Simulation summary

DFT-PBE predicts that diamond cubic Sn has a density of states at the Fermi level of 0.080 states/eV per atom. DFT-PBEsol gives B2 MnV (-1% isotropic strain within the (001) plane) a density of states at the Fermi level of 0.291 states/eV per atom, a mean Fermi velocity of 5.939 10⁵ m/s, an energy relative to the unstrained cell of 4.599 meV/atom and a mean in-plane stress, positive in tension of -6.239 GPa. DFT-PBEsol predicts that CdCo3O4 [Pm] (remark: not the ground state) has a density of states at the Fermi level of 0.757 states/eV per atom, a spin polarisation near the Fermi level of -71.66 % and a largest spin moment on one atom of 2.509 μB. PBE+D3(BJ) predicts that HfPtTe4 [P2/m] has a density of states at the Fermi level of 0.362 states/eV per atom.